Simulation summary

Q: What does RPBE give for the (111) surface of NiCuBi [Fm-3m] (remark: relaxed again to a volume 9% larger than its try's)?
A: The adsorption energy of H by RPBE is -0.29 eV.

Task: estimate the r²SCAN result for the neutral V$_{\mathrm{O}}$ defect in NaTlCu$_{12}$Al$_{16}$Th$_{2}$O$_{48}$ [Cmmm] (O-rich).
Answer: formation energy 2.42 eV

Task: estimate the r²SCAN result for the (201) surface of Fe3B2 [P4/mbm] (slab: large).
Answer: adsorption energy of O by r2SCAN -1.13 eV

Q: What does r²SCAN give for TaMnAl$_{6}$ [P4/mmm]?
A: The shear modulus is 98 GPa and the Young's modulus is 232 GPa.